r2SCAN+rVV10 run on (0001) surface of α-quartz SiO2 bearing 9.7 geminal silanols per nm², band of the antisymmetric C-H stretch of CH3 bonded to Si (6 modes per cell) at the reacting site after the step O-H* + SiMe3(NMe2) → O-SiMe3* + HNMe2, 1.4 nm² per periodic cell (remark: the product may have lower forms) finished: mean length of the stretching bonds = 1.094 Å, Cartesian force constant between the bond's two atoms (along the bond) = 30.1 eV/Å²
rev-vdW-DF2 run on amorphous InGaZnO4 surface model (OH coverage = 6.9 nm⁻²), band of the O-H stretch of hydrogen-bonded OH bonded to Ga and In (one mode per cell) at the reacting site before the step O-GaMe2* + H2O → O-GaMe(OH)* + CH4 (earlier: GaMe3 binds at O-H and loses Me as CH4), 1.2 nm² per periodic cell (remark: one small patch, and a learned potential made the glass) finished: mean length of the stretching bonds = 0.994 Å
DFT (PBEsol) run on Si(110) slab with H atoms on the remaining surface sites, band of the Si-H stretch of SiH bonded to three Si (one mode per cell) at the reacting site after the step Cl* + H* → HCl(g) (at two top atoms that face each other across a trough (Ge-Cl and Ge-H)), 1.3 nm² per periodic cell (remark: the product may have lower forms) finished: mean length of the stretching bonds = 1.508 Å
DFT (PBEsol) run on Ru(0001) + 1/4 ML O (hcp hollows, 2×2), band of the symmetric C-H stretch of CH3 bonded to C (one mode per cell) at the reacting site after the step Pt(MeCp)Me3 → Pt(MeCp)Me2* + Me*, 1.0 nm² per periodic cell (remark: the product may have lower forms) finished: mean length of the stretching bonds = 1.104 Å
DFT (PBEsol) run on β-Si3N4(0001) covered with NH2 (6.0 nm⁻²) and NH (6.0 nm⁻²), band of the symmetric N-H stretch of weakly hydrogen-bonded NH2 bonded to Si (one mode per cell) at the reacting site before the step N-H* + SiCl4 → N-SiCl3* + HCl, 1.5 nm² per periodic cell finished: mean length of the stretching bonds = 1.023 Å
r2SCAN+rVV10 run on hydroxylated α-Al2O3(0001) surface with 15.3 bridging OH groups per nm², band of the Al-O stretch of OH bonded to two Al and Mo (mixed with the bend of OH bonded to two Al and Mo; antisymmetric Mo-O stretch of O bonded to two Al and Mo; one mode per cell) at the reacting site before the step O-H* + (O)2MoF4* → (O)3MoF3* + HF (earlier: MoF6 binds at O-H and loses F as HF, then the grafted group loses F as HF to another O-H), 1.4 nm² per periodic cell finished: mean length of the stretching bonds = 1.836 Å, Cartesian force constant between the bond's two atoms (along the bond) = 9.4 eV/Å²
r2SCAN+rVV10 run on bare Co(0001) surface, band of the C-N stretch of NH bonded to C and two Co (one mode per cell) at the reacting site after the step aniline → NHPh* + H* (aniline dissociates at a bond to H), 0.8 nm² per periodic cell (remark: the product may have lower forms) finished: mean length of the stretching bonds = 1.392 Å, Cartesian force constant between the bond's two atoms (along the bond) = 24.4 eV/Å², share of the named motion in the band = 57 %
rev-vdW-DF2 run on aminated monoclinic HfO2(001), with 3.8 bridging NH2 and 3.8 bridging OH per nm², band of the Hf-Cl stretch of Cl bonded to Hf (the lower in wavenumber of 2 such; one mode per cell) at the reacting site after the step N-H* + HfCl4 → N-HfCl3* + HCl, 1.1 nm² cell (remark: the product may have lower forms) finished: mean length of the stretching bonds = 2.404 Å
DFT (PBEsol) run on bare Mo(110) surface, band of the antisymmetric C-H stretch of CH3 bonded to Al and Mo (one mode per cell) at the reacting site after the step AlMe3 → AlMe2* + Me*, 1.1 nm² per periodic cell (remark: the product may have lower forms) finished: mean length of the stretching bonds = 1.105 Å
r2SCAN+rVV10 run on H–Ge(100)(2×1) with one Ge–H bond per dimer atom, band of the symmetric Hf-N stretch of N bonded to two C and Hf (mixed with the rock of CH3 bonded to N; symmetric N-C stretch of CH3 bonded to N; one mode per cell) at the reacting site after the step Ge-H* + Hf(NMe2)4 → Ge-Hf(NMe2)3* + HNMe2, 1.3 nm² per periodic cell (remark: the product may have lower forms) finished: mean length of the stretching bonds = 2.004 Å, Cartesian force constant between the bond's two atoms (along the bond) = 20.5 eV/Å², share of the named motion in the band = 49 %
r2SCAN+rVV10 run on AlN(10-10) with NH2 and H coadsorbed one per site on all first-layer Al and N atoms respectively, band of the N-H stretch of weakly hydrogen-bonded NH bonded to Al and Hf (one mode per cell) at the reacting site before the step N-H* + N-Hf(NH2)3* → (N)2Hf(NH2)2* + NH3 (earlier: HfCl4 binds at N-H and loses Cl as HCl, then NH3 replaces the grafted group's Cl with NH2, releasing HCl (three times)), 0.9 nm² per periodic cell finished: mean length of the stretching bonds = 1.020 Å, Cartesian force constant between the bond's two atoms (along the bond) = 39.4 eV/Å², hydrogen-bond length from H to N = 2.27 Å
r2SCAN+rVV10 run on Si0.5Ge0.5(100) dimer row with OH on Si and H on Ge in every dimer, alternating side to side, band of the Si-O stretch of OH bonded to Si (mixed with the bend of OH bonded to Si; motion of the slab's own bonds; the higher in wavenumber of 2 such; one mode per cell) at the reacting site before the step O-H* + Hf(NMe2)4 → O-Hf(NMe2)3* + HNMe2, 1.2 nm² per periodic cell (remark: one random arrangement of the alloy) finished: mean length of the stretching bonds = 1.659 Å, Cartesian force constant between the bond's two atoms (along the bond) = 24.4 eV/Å², share of the named motion in the band = 47 %
r2SCAN+rVV10 run on bare Rh(111) surface, band of the Mo-F stretch of F bonded to Mo and Rh (the higher in wavenumber of 2 such; one mode per cell) at the reacting site after the step MoF6 → MoF5* + F*, 1.0 nm² per periodic cell (remark: the product may have lower forms) finished: mean length of the stretching bonds = 1.945 Å, Cartesian force constant between the bond's two atoms (along the bond) = 13.2 eV/Å²
r2SCAN+rVV10 run on bare Ir(111) surface, band of the C-H stretch of CH bonded to two C, Ir and Ru (one mode per cell) at the reacting site after the step Ru(EtCp)2 → C14H17Ru* + H* (Ru(EtCp)2 dissociates at a C-H bond of an ethyl's CH3), 1.0 nm² per periodic cell (remark: the product may have lower forms) finished: mean length of the stretching bonds = 1.140 Å, Cartesian force constant between the bond's two atoms (along the bond) = 19.9 eV/Å²